Crystal, Space group, System, Theory, Cell volume per atom [Å³ per atom]
Ga₅InN₆, No. 8, +1% uniaxial strain along [001], GFN1-xTB (tight binding), 13.7